| Compound | Case | Method | Remark | Result |
|---|---|---|---|---|
| Si-terminated hexagonal MoSi2(10-11) with Sb in place of one Si atom 0.6 Å below the surface | - | BEEF-vdW on rescaled rev-vdW-DF2 geometries | the same calculation in rev-vdW-DF2 missed its lab check on pure metals | substitution energy (Sb taken from gaseous SbH3 minus 3/2 H2, Si returned to solid Si) -1.72 eV; segregation energy (from the like site 4.5 Å deep, negative if this site is favored) -2.60 eV |
| Ni_Si defect 3.4 Å beneath the Si/Ti-terminated (210) surface of TiSi | axes b < c < a | r²SCAN+rVV10 on rescaled rev-vdW-DF2 geometries | the same calculation in rev-vdW-DF2 missed its lab check on pure metals | substitution energy (Ni taken from ferromagnetic solid Ni, Si returned to solid Si) 0.87 eV; segregation energy (from the like site 5.0 Å deep, negative if this site is favored) -0.07 eV |